Simulation summary

According to PBEsol, the C11b MoSi2 (112)[1-10] symmetric tilt GB with W on Mo sites (solute coverage 1.22 atoms/nm²) (remark: not checked against measurements; the solute's site lies off the boundary plane) has an energy of segregation from the same kind of site in bulk MoSi2 to the most stable site (negative if bound) of -0.04 eV.